Calculated properties

According to r2SCANh, ErGaO3 in P63cm (remark: 4f moments left out) has a net moment of 0.00 μB per atom. At the DFT-r2SCAN level, tetragonal V$_8$N in P4$_2$/mnm shows a net moment of 0.00 μB per atom. According to DFT-PBEsol, La2InSb4 in P-4m2 has a net moment of 0.00 μB per atom. According to r2SCAN+rVV10, cubic Ba$_3$SbO in Pm-3m has a net moment of 0.00 μB per atom.